{"compound": "non-crystalline Al2O3 carrying 7.2 fluorine atoms per nm² of surface", "system": "surface Al atom (bonded to F and 4 O, and to Br of the adsorbate; 1.8 Å below the adsorbate-free surface's top heavy atom) beside intact adsorbed HBr, coverage 0.90 per nm²", "method": "HSE06 ΔSCF on r2SCAN+rVV10 geometries", "remark": "its lab check passed, but had no case like this; one small patch, and a learned potential made the glass; the surface is metastable, as it has a lower form; its calibration, in a metal, may not carry over; a bond of the surface opens", "Al 2p3/2 core-electron binding energy (CEBE) from the adsorbate-free substrate's vacuum level on a scale anchored to one measured line [eV]": 81.85}